Relaxed structures from a DFT study of an adlayer of CH3 on Al/Cu-terminated θ-CuAl2(101)

They can include metastable forms and reference structures, such as a clean host or a free molecule. Learned potentials proposed many of the starting structures, and made any amorphous part.

A slab (Al48C8Cu24H24), relaxed in rev-vdW-DF2 with the first 30 atoms held:
104
Lattice="12.0884 0 0 -3.0221 11.6434 0 0 0 22.5" pbc="T T F"
Al 3.979 2.763 6
Al 10.023 2.763 6
Al 0.957 6.644 6
Al 7.001 6.644 6
Al -2.065 10.525 6
Al 3.979 10.525 6
Cu 0 1.254 6.348
Cu 6.044 1.254 6.348
Cu 3.022 5.135 6.348
Cu 9.066 5.135 6.348
Cu 0 9.016 6.348
Cu 6.044 9.016 6.348
Al 0.957 3.626 6.696
Al 7.001 3.626 6.696
Al 3.979 7.507 6.696
Al 10.023 7.507 6.696
Al 0.957 11.388 6.696
Al 7.001 11.388 6.696
Al 2.065 1.235 7.896
Al 8.11 1.235 7.896
Al -0.957 5.116 7.896
Al 5.088 5.116 7.896
Al 2.065 8.997 7.896
Al 8.11 8.997 7.896
Cu 3.022 3.607 8.244
Cu 9.066 3.607 8.244
Cu 0 7.488 8.244
Cu 6.044 7.488 8.244
Cu 3.022 11.369 8.244
Cu 9.066 11.369 8.244
Al 5.071 2.088 8.619
Al 11.081 2.075 8.598
Al 2.02 5.968 8.591
Al 8.057 5.951 8.588
Al -1.026 9.821 8.58
Al 5.046 9.843 8.58
Al 10.022 7.474 9.65
Al 0.931 11.342 9.611
Al 0.961 3.577 9.668
Al 7.048 3.616 9.727
Al 4.013 7.444 9.69
Al 7.027 11.321 9.714
Cu 2.926 2.029 10.144
Cu 8.985 2.038 10.14
Cu -0.115 5.928 10.118
Cu 2.889 9.805 10.122
Cu 9.016 9.793 10.245
Cu 5.998 5.889 10.26
Al 6.961 0.452 10.432
Al 0.935 0.384 10.527
Al 3.893 4.32 10.477
Al 6.958 8.136 10.504
Al 9.814 4.427 10.561
Al 0.675 8.359 10.593
Al 11.041 1.943 11.523
Al 1.911 5.837 11.495
Al 4.967 9.698 11.454
Al 4.954 1.851 11.606
Cu 3.007 0.309 11.84
Cu -0.082 4.206 11.821
Cu 8.999 8.014 11.84
Cu 2.897 8.094 11.79
Cu 9.048 0.323 11.873
Cu 5.915 4.11 11.896
Al 7.905 5.772 12.132
Al -1.175 9.738 12.188
Al 7.574 2.379 12.263
Al 1.569 2.457 12.281
Al 4.499 6.287 12.312
Al -1.351 6.419 12.275
Al 1.731 10.389 12.312
Al 7.53 10.083 12.362
H 8.773 0.813 14.14
C 8.212 1.764 14.068
C 7.819 5.437 14.13
C -0.646 6.106 14.126
C 2.473 10.095 14.149
C 2.124 2.316 14.194
C -1.277 9.605 14.201
H 3.41 10.671 14.234
H -0.363 5.065 14.35
C 4.571 6.26 14.308
H 0.251 6.734 14.261
C 7.464 9.818 14.345
H 2.874 3.1 14.388
H 8.785 5.001 14.432
H 2.701 9.048 14.408
H 2.567 1.346 14.468
H 8.867 2.55 14.478
H 7.024 4.77 14.494
H 7.71 6.404 14.649
H -1.993 8.873 14.596
H -0.278 9.331 14.577
H -1.533 10.593 14.617
H 7.326 1.662 14.716
H 4.811 5.267 14.714
H 3.589 6.567 14.698
H 5.328 6.973 14.668
H 7.847 8.839 14.666
H 6.414 9.905 14.666
H 1.254 2.497 14.845
H -1.405 6.418 14.859
H 1.759 10.482 14.894
H 8.049 10.599 14.854

A slab (Al48C8Cu24H24), relaxed in rev-vdW-DF2 with the first 30 atoms held:
104
Lattice="12.0884 0 0 -3.0221 11.6434 0 0 0 22.5" pbc="T T F"
Al 3.979 2.763 6
Al 10.023 2.763 6
Al 0.957 6.644 6
Al 7.001 6.644 6
Al -2.065 10.525 6
Al 3.979 10.525 6
Cu 0 1.254 6.348
Cu 6.044 1.254 6.348
Cu 3.022 5.135 6.348
Cu 9.066 5.135 6.348
Cu 0 9.016 6.348
Cu 6.044 9.016 6.348
Al 0.957 3.626 6.696
Al 7.001 3.626 6.696
Al 3.979 7.507 6.696
Al 10.023 7.507 6.696
Al 0.957 11.388 6.696
Al 7.001 11.388 6.696
Al 2.065 1.235 7.896
Al 8.11 1.235 7.896
Al -0.957 5.116 7.896
Al 5.088 5.116 7.896
Al 2.065 8.997 7.896
Al 8.11 8.997 7.896
Cu 3.022 3.607 8.244
Cu 9.066 3.607 8.244
Cu 0 7.488 8.244
Cu 6.044 7.488 8.244
Cu 3.022 11.369 8.244
Cu 9.066 11.369 8.244
Al 5.034 2.063 8.609
Al 11.088 2.07 8.586
Al 1.997 5.951 8.59
Al 8.123 5.976 8.611
Al -1.018 9.826 8.572
Al 5.045 9.828 8.611
Al 0.953 3.584 9.66
Al 6.992 3.593 9.659
Al 3.944 7.435 9.729
Al 10.087 7.501 9.74
Al 0.929 11.312 9.669
Al 7.043 11.339 9.709
Cu 2.948 2.076 10.14
Cu 5.986 5.927 10.13
Cu 8.994 2.058 10.161
Cu -0.037 5.98 10.212
Cu 2.93 9.816 10.184
Cu 9.062 9.816 10.268
Al 6.976 0.548 10.435
Al 10.032 4.33 10.449
Al 7.033 8.278 10.377
Al 1.009 0.41 10.546
Al 0.805 8.403 10.526
Al 3.864 4.467 10.563
Al 11.11 1.945 11.544
Al 5.017 9.78 11.518
Al 5.011 2.049 11.582
Al 8.007 5.734 11.608
Al 1.97 5.886 11.723
Cu 3.113 0.39 11.873
Cu 9.071 0.377 11.884
Cu 0.008 4.221 11.878
Cu 6.002 4.271 11.889
Cu 8.986 8.027 11.895
Cu 3.029 8.132 11.919
Al -1.004 9.733 12.04
Al 1.704 2.562 12.308
Al 7.728 2.631 12.323
Al -1.491 6.262 12.328
Al 5.38 7.069 12.271
Al 7.686 10.273 12.368
Al 2.214 10.924 12.361
C 2.254 6.952 13.554
H 1.198 6.939 13.865
H 2.639 7.932 13.921
C 8.336 2.062 14.144
H 2.818 6.202 14.129
C -0.941 9.526 14.052
H 8.758 1.046 14.244
C 2.219 2.188 14.209
C -1.149 5.711 14.232
C 5.636 6.867 14.237
H 0.073 9.186 14.319
C 7.812 10.003 14.344
C 2.773 10.787 14.275
H 2.701 1.216 14.399
H -0.376 4.941 14.388
H 3.83 10.504 14.404
H 9.115 2.77 14.473
H 2.925 2.975 14.524
H 6.707 6.915 14.485
H -1.659 8.81 14.474
H -1.106 10.499 14.542
H 9.988 5.322 14.631
H 5.257 5.893 14.586
H 8.177 9.011 14.646
H 5.642 0.123 14.759
H 7.479 2.131 14.833
H 1.317 2.253 14.837
H -0.868 6.597 14.823
H 5.115 7.663 14.792
H 2.151 10.056 14.815
H 6.811 10.153 14.776
H 8.491 10.761 14.765

A slab (Al48C8Cu24H24), relaxed in rev-vdW-DF2 with the first 30 atoms held:
104
Lattice="12.0884 0 0 -3.0221 11.6434 0 0 0 22.5" pbc="T T F"
Al 3.979 2.763 6
Al 10.023 2.763 6
Al 0.957 6.644 6
Al 7.001 6.644 6
Al -2.065 10.525 6
Al 3.979 10.525 6
Cu 0 1.254 6.348
Cu 6.044 1.254 6.348
Cu 3.022 5.135 6.348
Cu 9.066 5.135 6.348
Cu 0 9.016 6.348
Cu 6.044 9.016 6.348
Al 0.957 3.626 6.696
Al 7.001 3.626 6.696
Al 3.979 7.507 6.696
Al 10.023 7.507 6.696
Al 0.957 11.388 6.696
Al 7.001 11.388 6.696
Al 2.065 1.235 7.896
Al 8.11 1.235 7.896
Al -0.957 5.116 7.896
Al 5.088 5.116 7.896
Al 2.065 8.997 7.896
Al 8.11 8.997 7.896
Cu 3.022 3.607 8.244
Cu 9.066 3.607 8.244
Cu 0 7.488 8.244
Cu 6.044 7.488 8.244
Cu 3.022 11.369 8.244
Cu 9.066 11.369 8.244
Al 5.033 2.062 8.609
Al 11.089 2.07 8.586
Al 1.997 5.951 8.59
Al 8.124 5.977 8.611
Al -1.017 9.826 8.571
Al 5.044 9.827 8.61
Al 0.953 3.584 9.659
Al 6.992 3.593 9.66
Al 3.943 7.436 9.729
Al 10.089 7.501 9.742
Al 0.927 11.31 9.676
Al 7.043 11.338 9.702
Cu 2.948 2.078 10.141
Cu 5.985 5.929 10.128
Cu 8.996 2.06 10.162
Cu -0.037 5.979 10.214
Cu 2.931 9.818 10.185
Cu 9.063 9.818 10.267
Al 6.98 0.551 10.435
Al 10.035 4.33 10.45
Al 7.034 8.28 10.378
Al 1.013 0.41 10.544
Al 0.809 8.4 10.522
Al 3.861 4.47 10.564
Al 11.11 1.94 11.549
Al 5.019 9.781 11.52
Al 5.017 2.055 11.578
Al 8.009 5.738 11.604
Al 1.97 5.887 11.729
Cu 3.119 0.395 11.879
Cu 9.074 0.375 11.878
Cu 0.01 4.219 11.88
Cu 6.002 4.276 11.886
Cu 8.987 8.029 11.895
Cu 3.028 8.133 11.92
Al -1 9.734 12.029
Al 1.699 2.556 12.309
Al 7.741 2.646 12.326
Al -1.489 6.263 12.33
Al 5.38 7.068 12.271
Al 7.691 10.281 12.369
Al 2.232 10.94 12.362
C 2.254 6.958 13.557
H 1.199 6.937 13.869
H 2.629 7.945 13.92
C -0.924 9.532 14.041
H 2.825 6.215 14.135
C 2.213 2.134 14.2
C 8.339 2.132 14.164
C -1.155 5.725 14.239
C 5.638 6.868 14.237
H 8.708 1.1 14.293
H 0.09 9.186 14.302
C 7.828 9.996 14.342
C 2.793 10.804 14.275
H 2.751 1.187 14.367
H -0.388 4.95 14.399
H 3.832 10.464 14.408
H 9.156 2.812 14.457
H 6.709 6.92 14.483
H -1.643 8.819 14.468
H -1.083 10.505 14.533
H 2.865 2.949 14.556
H 9.979 5.346 14.639
H 5.263 5.893 14.587
H 8.189 9.001 14.637
H 5.719 0.155 14.742
H 1.299 2.121 14.816
H -0.867 6.613 14.824
H 5.115 7.663 14.792
H 2.132 10.118 14.828
H 6.829 10.149 14.779
H 8.512 10.749 14.764
H 7.495 2.273 14.858

A slab (Al48C8Cu24H24), relaxed in rev-vdW-DF2 with the first 30 atoms held:
104
Lattice="12.0884 0 0 -3.0221 11.6434 0 0 0 22.5" pbc="T T F"
Al 3.979 2.763 6
Al 10.023 2.763 6
Al 0.957 6.644 6
Al 7.001 6.644 6
Al -2.065 10.525 6
Al 3.979 10.525 6
Cu 0 1.254 6.348
Cu 6.044 1.254 6.348
Cu 3.022 5.135 6.348
Cu 9.066 5.135 6.348
Cu 0 9.016 6.348
Cu 6.044 9.016 6.348
Al 0.957 3.626 6.696
Al 7.001 3.626 6.696
Al 3.979 7.507 6.696
Al 10.023 7.507 6.696
Al 0.957 11.388 6.696
Al 7.001 11.388 6.696
Al 2.065 1.235 7.896
Al 8.11 1.235 7.896
Al -0.957 5.116 7.896
Al 5.088 5.116 7.896
Al 2.065 8.997 7.896
Al 8.11 8.997 7.896
Cu 3.022 3.607 8.244
Cu 9.066 3.607 8.244
Cu 0 7.488 8.244
Cu 6.044 7.488 8.244
Cu 3.022 11.369 8.244
Cu 9.066 11.369 8.244
Al 5.072 2.089 8.619
Al 11.082 2.075 8.598
Al 2.022 5.968 8.593
Al 8.058 5.952 8.587
Al -1.027 9.82 8.58
Al 5.047 9.844 8.579
Al 10.021 7.474 9.649
Al 0.93 11.343 9.61
Al 0.961 3.578 9.669
Al 7.05 3.616 9.729
Al 4.015 7.444 9.691
Al 7.025 11.322 9.72
Cu 2.927 2.03 10.143
Cu 8.986 2.037 10.141
Cu -0.112 5.929 10.118
Cu 2.886 9.807 10.122
Cu 9.013 9.793 10.247
Cu 6.002 5.886 10.257
Al 6.962 0.453 10.429
Al 0.934 0.386 10.528
Al 3.896 4.319 10.48
Al 6.955 8.136 10.502
Al 9.82 4.428 10.557
Al 0.668 8.361 10.596
Al 4.966 9.702 11.447
Al 11.044 1.947 11.523
Al 1.915 5.836 11.5
Al 4.953 1.849 11.607
Cu 3.005 0.309 11.838
Cu -0.08 4.209 11.822
Cu 8.996 8.012 11.839
Cu 2.89 8.095 11.785
Cu 9.049 0.327 11.884
Cu 5.915 4.109 11.9
Al 7.911 5.765 12.129
Al -1.184 9.743 12.191
Al 7.569 2.372 12.26
Al 1.573 2.462 12.282
Al 4.513 6.301 12.302
Al -1.346 6.425 12.274
Al 1.725 10.386 12.314
Al 7.52 10.073 12.366
C 8.216 1.715 14.049
H 8.795 0.772 14.108
C 7.839 5.398 14.123
C -0.647 6.123 14.129
C 2.133 2.341 14.195
C -1.301 9.629 14.204
C 2.465 10.091 14.151
H 3.411 10.653 14.233
C 4.633 6.366 14.294
H 0.241 6.762 14.266
C 7.436 9.776 14.345
H 2.894 3.119 14.374
H 8.799 4.935 14.403
H -0.352 5.085 14.355
H 2.678 9.042 14.412
H 2.565 1.369 14.479
H 8.855 2.501 14.481
H 7.035 4.744 14.486
H 5.412 7.082 14.596
H -2.003 8.883 14.599
H -0.3 9.386 14.594
H -1.588 10.615 14.605
H 7.329 1.579 14.689
H 4.868 5.39 14.741
H 7.761 6.357 14.661
H 3.668 6.711 14.697
H 7.836 8.801 14.656
H 6.38 9.835 14.652
H 1.268 2.542 14.847
H -1.414 6.426 14.858
H 1.758 10.491 14.894
H 7.996 10.562 14.875

A slab (Al48C10Cu24H30), relaxed in rev-vdW-DF2 with the first 30 atoms held:
112
Lattice="12.0884 0 0 -3.0221 11.6434 0 0 0 22.5" pbc="T T F"
Al 3.979 2.763 6
Al 10.023 2.763 6
Al 0.957 6.644 6
Al 7.001 6.644 6
Al -2.065 10.525 6
Al 3.979 10.525 6
Cu 0 1.254 6.348
Cu 6.044 1.254 6.348
Cu 3.022 5.135 6.348
Cu 9.066 5.135 6.348
Cu 0 9.016 6.348
Cu 6.044 9.016 6.348
Al 0.957 3.626 6.696
Al 7.001 3.626 6.696
Al 3.979 7.507 6.696
Al 10.023 7.507 6.696
Al 0.957 11.388 6.696
Al 7.001 11.388 6.696
Al 2.065 1.235 7.896
Al 8.11 1.235 7.896
Al -0.957 5.116 7.896
Al 5.088 5.116 7.896
Al 2.065 8.997 7.896
Al 8.11 8.997 7.896
Cu 3.022 3.607 8.244
Cu 9.066 3.607 8.244
Cu 0 7.488 8.244
Cu 6.044 7.488 8.244
Cu 3.022 11.369 8.244
Cu 9.066 11.369 8.244
Al 5.063 2.082 8.588
Al 11.06 2.083 8.584
Al 8.057 5.948 8.586
Al 2.007 5.97 8.559
Al -0.99 9.861 8.599
Al 5.063 9.879 8.593
Al 0.971 3.557 9.596
Al 3.994 7.437 9.639
Al 10.009 7.491 9.636
Al 7.038 3.578 9.699
Al 0.952 11.377 9.747
Al 7.083 11.367 9.752
Cu -0.163 5.916 10.094
Cu 2.859 9.779 10.107
Cu 2.955 2.003 10.152
Cu 9.022 2.023 10.225
Cu 5.975 5.886 10.225
Cu 9.038 9.817 10.257
Al 6.76 0.485 10.503
Al 3.881 4.264 10.49
Al 6.945 8.127 10.472
Al 0.86 0.46 10.61
Al 9.686 4.397 10.59
Al 0.626 8.257 10.562
Al 1.875 5.783 11.421
Al 4.887 9.592 11.454
Cu -0.219 4.114 11.642
Cu 2.871 8.007 11.733
Cu 8.861 0.196 11.792
Cu 5.912 4.129 11.84
Cu 8.976 8.002 11.813
Al 4.842 1.912 11.875
Cu 2.943 0.356 11.994
Al 10.885 1.844 12.033
Al 7.84 5.804 12.14
Al 1.614 2.619 12.199
Al -1.245 9.733 12.164
Al 1.504 10.113 12.23
Al 7.547 2.369 12.298
Al 4.475 6.249 12.305
Al -1.413 6.34 12.26
Al 7.42 10.002 12.336
C 4.282 1.215 13.759
C 10.939 1.499 14.025
H 3.403 0.656 14.138
H 5.168 0.678 14.121
C 1.831 3.171 14.111
C 7.754 5.495 14.138
C -0.783 6.118 14.144
C 2.258 9.732 14.052
H 2.745 3.776 14.218
H 2.451 8.661 14.23
C -1.438 9.561 14.174
H 3.214 10.264 14.185
H -0.189 1.01 14.259
C 7.69 2.048 14.271
H 4.234 2.193 14.263
C 4.497 6.213 14.304
H 0.245 6.499 14.25
C 7.304 9.694 14.311
H 10.137 0.879 14.441
H 0.98 3.797 14.41
H 8.714 5.051 14.446
H 7.826 0.984 14.518
H 6.952 4.843 14.507
H -0.794 5.066 14.466
H -2.23 8.888 14.527
H 10.924 2.469 14.551
H 7.657 6.468 14.646
H 7.516 8.646 14.566
H -0.485 9.198 14.588
H 6.276 9.927 14.631
H -1.634 10.561 14.596
H 6.762 2.397 14.748
H 8.531 2.611 14.697
H 4.79 5.239 14.72
H 3.489 6.46 14.671
H 5.199 6.973 14.68
H 1.886 2.317 14.801
H -1.437 6.688 14.82
H 1.556 10.072 14.829
H 7.997 10.334 14.87

A slab (Al48C10Cu24H30), relaxed in rev-vdW-DF2 with the first 30 atoms held:
112
Lattice="12.0884 0 0 -3.0221 11.6434 0 0 0 22.5" pbc="T T F"
Al 3.979 2.763 6
Al 10.023 2.763 6
Al 0.957 6.644 6
Al 7.001 6.644 6
Al -2.065 10.525 6
Al 3.979 10.525 6
Cu 0 1.254 6.348
Cu 6.044 1.254 6.348
Cu 3.022 5.135 6.348
Cu 9.066 5.135 6.348
Cu 0 9.016 6.348
Cu 6.044 9.016 6.348
Al 0.957 3.626 6.696
Al 7.001 3.626 6.696
Al 3.979 7.507 6.696
Al 10.023 7.507 6.696
Al 0.957 11.388 6.696
Al 7.001 11.388 6.696
Al 2.065 1.235 7.896
Al 8.11 1.235 7.896
Al -0.957 5.116 7.896
Al 5.088 5.116 7.896
Al 2.065 8.997 7.896
Al 8.11 8.997 7.896
Cu 3.022 3.607 8.244
Cu 9.066 3.607 8.244
Cu 0 7.488 8.244
Cu 6.044 7.488 8.244
Cu 3.022 11.369 8.244
Cu 9.066 11.369 8.244
Al 11.061 2.046 8.562
Al 5.059 2.072 8.589
Al 1.978 5.936 8.598
Al 8.138 6.009 8.603
Al -0.983 9.842 8.603
Al 5.022 9.812 8.579
Al 7.003 3.598 9.64
Al 7.002 11.319 9.623
Al 0.909 3.554 9.684
Al 3.949 7.447 9.733
Al 0.977 11.331 9.686
Al 10.095 7.502 9.784
Cu 2.941 2.101 10.107
Cu 6.014 5.956 10.082
Cu 8.997 2.089 10.181
Cu 9.065 9.824 10.205
Cu -0.053 5.95 10.283
Cu 3.013 9.781 10.255
Al 10.053 4.334 10.438
Al 3.934 4.571 10.431
Al 6.999 0.408 10.512
Al 0.918 0.529 10.52
Al 0.817 8.377 10.511
Al 6.812 8.513 10.492
Al 5.044 2.018 11.463
Al 8.021 5.785 11.501
Al 11.072 1.973 11.635
Al 1.951 5.886 11.733
Cu 9.081 0.352 11.796
Cu 3.013 0.468 11.817
Cu 6.017 4.276 11.822
Cu 0.088 4.148 11.948
Cu 2.986 8.08 11.946
Cu 8.88 8.11 11.862
Al -1.028 9.783 11.979
Al 5.33 6.959 12.239
Al 4.967 9.8 12.212
Al 7.665 2.539 12.308
Al 2.487 3.229 12.31
Al -1.564 6.271 12.333
Al 1.874 10.626 12.308
Al 8.128 10.808 12.307
C -0.508 2.809 13.537
C 2.226 6.894 13.595
H 0.153 2.025 13.932
H 10.559 2.645 13.921
H 1.169 6.872 13.902
H -0.185 3.75 14.024
H 2.611 7.864 13.98
C -0.98 9.339 13.957
H 2.788 6.125 14.146
C 5.592 6.378 14.136
H -0.132 8.66 14.139
C 5.105 9.735 14.232
C 7.955 2.255 14.268
C 2.851 3.004 14.264
H 5.418 5.295 14.264
C -1.543 5.975 14.316
C 2.049 10.891 14.281
C 8.354 10.924 14.291
H 6.632 6.58 14.438
H -1.88 8.871 14.373
H 8.642 1.437 14.532
H 3.923 3.142 14.476
H 10.01 5.035 14.523
H 6.055 9.244 14.492
H -0.793 10.262 14.526
H -2.763 11.372 14.546
H 2.974 11.445 14.494
H 2.574 1.995 14.611
H 1.199 11.496 14.632
H 6.979 2.047 14.734
H 8.342 3.188 14.712
H 4.294 9.183 14.728
H 5.128 10.75 14.654
H 7.556 11.562 14.701
H -0.545 5.908 14.774
H 9.998 6.787 14.814
H 4.923 6.914 14.824
H 8.293 9.944 14.785
H 2.282 3.733 14.863
H 2.064 9.955 14.86

A slab (Al48C10Cu24H30), relaxed in rev-vdW-DF2 with the first 30 atoms held:
112
Lattice="12.0884 0 0 -3.0221 11.6434 0 0 0 22.5" pbc="T T F"
Al 3.979 2.763 6
Al 10.023 2.763 6
Al 0.957 6.644 6
Al 7.001 6.644 6
Al -2.065 10.525 6
Al 3.979 10.525 6
Cu 0 1.254 6.348
Cu 6.044 1.254 6.348
Cu 3.022 5.135 6.348
Cu 9.066 5.135 6.348
Cu 0 9.016 6.348
Cu 6.044 9.016 6.348
Al 0.957 3.626 6.696
Al 7.001 3.626 6.696
Al 3.979 7.507 6.696
Al 10.023 7.507 6.696
Al 0.957 11.388 6.696
Al 7.001 11.388 6.696
Al 2.065 1.235 7.896
Al 8.11 1.235 7.896
Al -0.957 5.116 7.896
Al 5.088 5.116 7.896
Al 2.065 8.997 7.896
Al 8.11 8.997 7.896
Cu 3.022 3.607 8.244
Cu 9.066 3.607 8.244
Cu 0 7.488 8.244
Cu 6.044 7.488 8.244
Cu 3.022 11.369 8.244
Cu 9.066 11.369 8.244
Al 5.013 2.067 8.587
Al 11.114 2.106 8.576
Al 2.01 5.971 8.613
Al 8.093 5.99 8.593
Al -1.005 9.826 8.593
Al 5.022 9.857 8.577
Al 6.968 3.593 9.604
Al 3.993 7.505 9.641
Al 7.015 11.332 9.601
Al 1.022 3.598 9.723
Al 0.979 11.324 9.668
Al 10.064 7.462 9.797
Cu 8.892 2.036 10.099
Cu 5.917 5.93 10.107
Cu 2.97 2.03 10.243
Cu 8.964 9.737 10.163
Cu 2.989 9.813 10.229
Cu -0.058 5.9 10.262
Al 9.905 4.306 10.419
Al 0.87 0.351 10.472
Al 0.768 8.22 10.523
Al 6.618 0.561 10.613
Al 3.773 4.368 10.585
Al 6.768 8.285 10.609
Al 10.926 1.84 11.44
Al 7.933 5.811 11.483
Cu 8.813 0.238 11.645
Cu 2.908 0.224 11.804
Cu -0.148 4.054 11.809
Cu 5.956 4.192 11.769
Cu 2.864 7.972 11.766
Al -1.208 9.629 11.834
Cu 8.928 8.064 11.98
Al 1.798 5.744 12.118
Al 4.791 1.998 12.165
Al 4.792 9.637 12.154
Al 7.615 10.368 12.214
Al 1.421 2.251 12.338
Al 7.658 2.542 12.258
Al 10.453 6.068 12.33
Al 4.621 6.38 12.253
Al 1.518 10.127 12.306
C -1.726 8.903 13.71
H -0.845 8.336 14.046
C 8.324 2.382 14.135
C 1.711 5.5 14.123
C 5.354 6.07 14.091
H 9.477 8.356 14.093
C 7.877 10.846 14.137
C 4.716 1.861 14.177
H 9.403 2.603 14.18
H 6.283 6.654 14.203
C 4.799 9.464 14.164
H -1.745 9.866 14.246
H 8.798 11.435 14.25
C 1.407 1.967 14.319
H 5.59 5.016 14.311
C 10.427 5.621 14.282
C 1.571 9.978 14.301
H 8.166 1.373 14.547
H 5.718 1.591 14.546
H 10.668 4.561 14.457
H 0.931 4.833 14.51
H 2.685 5.112 14.464
H 5.774 9.057 14.473
H 7.034 11.468 14.469
H 1.723 0.955 14.608
H 4.003 1.135 14.583
H 4.465 2.852 14.591
H 1.57 6.493 14.584
H 4.019 8.811 14.575
H 1.744 8.945 14.636
H 4.693 10.459 14.626
H 0.382 2.133 14.686
H 9.407 5.801 14.659
H 0.61 10.322 14.71
H 2.368 10.613 14.71
H 2.073 2.686 14.813
H 7.796 3.101 14.781
H 4.629 6.421 14.841
H 7.936 9.969 14.797
H -0.958 6.228 14.867

A slab (Al48C10Cu24H30), relaxed in rev-vdW-DF2 with the first 30 atoms held:
112
Lattice="12.0884 0 0 -3.0221 11.6434 0 0 0 22.5" pbc="T T F"
Al 3.979 2.763 6
Al 10.023 2.763 6
Al 0.957 6.644 6
Al 7.001 6.644 6
Al -2.065 10.525 6
Al 3.979 10.525 6
Cu 0 1.254 6.348
Cu 6.044 1.254 6.348
Cu 3.022 5.135 6.348
Cu 9.066 5.135 6.348
Cu 0 9.016 6.348
Cu 6.044 9.016 6.348
Al 0.957 3.626 6.696
Al 7.001 3.626 6.696
Al 3.979 7.507 6.696
Al 10.023 7.507 6.696
Al 0.957 11.388 6.696
Al 7.001 11.388 6.696
Al 2.065 1.235 7.896
Al 8.11 1.235 7.896
Al -0.957 5.116 7.896
Al 5.088 5.116 7.896
Al 2.065 8.997 7.896
Al 8.11 8.997 7.896
Cu 3.022 3.607 8.244
Cu 9.066 3.607 8.244
Cu 0 7.488 8.244
Cu 6.044 7.488 8.244
Cu 3.022 11.369 8.244
Cu 9.066 11.369 8.244
Al 5.013 2.068 8.587
Al 11.115 2.106 8.576
Al 2.007 5.969 8.61
Al 8.094 5.991 8.594
Al -1.004 9.825 8.593
Al 5.023 9.856 8.577
Al 6.968 3.595 9.604
Al 3.99 7.502 9.635
Al 7.015 11.332 9.6
Al 1.022 3.597 9.725
Al 0.979 11.323 9.668
Al 10.065 7.462 9.798
Cu 8.891 2.035 10.1
Cu 5.917 5.931 10.108
Cu 2.972 2.033 10.244
Cu 8.964 9.737 10.163
Cu 2.993 9.815 10.229
Cu -0.061 5.898 10.263
Al 9.905 4.304 10.419
Al 0.873 0.35 10.471
Al 0.773 8.214 10.523
Al 6.612 0.569 10.61
Al 3.774 4.374 10.584
Al 6.766 8.286 10.611
Al 10.928 1.839 11.437
Al 7.932 5.81 11.486
Cu 8.806 0.234 11.642
Cu 2.911 0.225 11.803
Cu -0.147 4.053 11.811
Cu 5.954 4.194 11.771
Cu 2.87 7.975 11.765
Al -1.204 9.628 11.827
Cu 8.927 8.065 11.981
Al 1.801 5.748 12.112
Al 4.791 2.002 12.168
Al 4.791 9.635 12.169
Al 7.617 10.374 12.211
Al 1.423 2.249 12.338
Al 7.661 2.547 12.259
Al 10.45 6.067 12.328
Al 4.628 6.388 12.256
Al 1.518 10.125 12.305
C -1.722 8.897 13.701
H -0.845 8.325 14.037
C 8.327 2.379 14.135
C 1.714 5.499 14.117
C 5.352 6.072 14.097
H 9.477 8.354 14.082
C 7.891 10.855 14.132
C 4.719 1.846 14.178
H 9.404 2.602 14.184
H 6.281 6.655 14.215
C 4.804 9.473 14.18
H -1.737 9.858 14.241
H 8.821 11.431 14.239
C 1.409 1.975 14.32
H 5.585 5.018 14.319
C 10.432 5.62 14.281
C 1.568 9.963 14.299
H 8.169 1.367 14.539
H 5.719 1.559 14.541
H 10.674 4.561 14.455
H 0.93 4.84 14.506
H 2.685 5.1 14.453
H 5.78 9.07 14.489
H 7.058 11.49 14.466
H 1.724 0.963 14.613
H 3.998 1.125 14.579
H 4.483 2.836 14.604
H 1.586 6.493 14.58
H 4.026 8.818 14.594
H 1.739 8.927 14.626
H 4.693 10.469 14.639
H 0.386 2.144 14.689
H 9.413 5.801 14.66
H 0.608 10.307 14.71
H 2.366 10.593 14.714
H 2.079 2.694 14.811
H 7.797 3.094 14.784
H 4.624 6.425 14.843
H 7.941 9.979 14.794
H -0.951 6.228 14.861
